Simulation summary

## CsRbPdCuCl₆ (I4̄m2, No. 119)
HISS results
remark: doubtful: the cell and its end members may not have kept one structure
energy of mixing ΔE_mix (reference states: Cs₂PdCuCl₆ and Rb₂PdCuCl₆, both in space group I4/mmm): -14.19 meV/atom